Computed values

Q: What does PBEsol on HSE06 geometries give for P on Si's site next to interstitial N in 4H-SiC (P63mc) (4H polytype, charge +1, spin 1/2, on the quasi-cubic site of Si, about C1 symmetry)?
A: The net spin on all the C atoms is 0.77 electrons, the net spin on all the N atoms is 0.08 electrons, the net spin on all the P atoms is 0.02 electrons and the net spin on all the Si atoms is 0.13 electrons.